First-principles data

[GGA-PBE] monoclinic GeSi4C5 in Cm, on the lattice of SnSi4C5: calculated energy band gap = 1.45 eV
[r²SCAN] tetragonal Sr3Zr2RuO9 in P4/mmm: calculated energy band gap = 0.00 eV